Calculated properties

With r2SCAN ΔSCF on r2SCAN+rVV10 geometries, we obtain for a C atom (in C3H6O; bonded to 3 H and C; C-C 1.51 Å) of reacted acetone (inserted into a surface Si-O bond) on amorphous SiO2 with 4.1 F per nm² (coverage 0.69 per nm²) (remark: not checked against measurements; one small patch, and a learned potential made the glass; the surface is metastable, as it has a lower form; other products may be lower) a core-level C 1s binding-energy shift (relative to C bonded to 3 H and C in gaseous acetone) of -0.68 eV, an initial-state part of the C 1s shift (relative to C bonded to 3 H and C in gaseous acetone) of 0.18 eV and a final-state (screening) part of the C 1s shift (relative to C bonded to 3 H and C in gaseous acetone) of -0.86 eV.